First-principles data

Cs2TlVSe4 [I-42m], (100) surface, 8.4 Å film; r2SCAN; CBM depth below vacuum: 3.64 eV